Simulation summary

| crystal | symmetry | functional | remark | highest phonon wavenumber at q = 0 (without LO–TO splitting) [cm-1] |
|---|---|---|---|---|
| cubic Sr2P7I | P213, no. 198 | r2SCAN+rVV10 | without LO-TO splitting | 465 |